First-principles data

At the ωB97X-D3(BJ) level, gaseous CrO2(OH)(OiPr)⁺ (doublet, cation of: hydroxo(isopropoxo)dioxochromium) (remark: the ion is at best metastable) shows a shortest centre–ligand Cr–O bond distance of 1.528 Å, a longest Cr(center)–O(ligand) distance of 1.877 Å, a θ_min(O–Cr–O) of 105 deg and a maximum O–Cr–O valence angle of 114 deg.